DFT results

zinc-blende CdSe, (110) facet, 8.7 Å slab
functional: LDA
electron affinity χ: 4.40 eV
lab value: CdSe (hexagonal, P63mc): electron affinity 4.95 eV

3R-MoS$_{2}$ in R3m, two-dimensional structure, number of layers: 2
functional: PBE+D3(BJ)
remark: doubtful
electron affinity χ: 4.17 eV
lab value: MoS2 (P63/mmc): electron affinity 4 eV